r²SCAN predicts that Ba3BiSc2O9 (space group P-3m1) has a Sc quadrupolar coupling constant CQ (absolute value) of 0.414 MHz and a highest zero-field quadrupole resonance frequency of the Sc nuclei of 0.089 MHz.